DFT results

r²SCAN+rVV10 gives K2ScSbTe4 [P2/m] a calculated band gap E_g of 1.4 eV.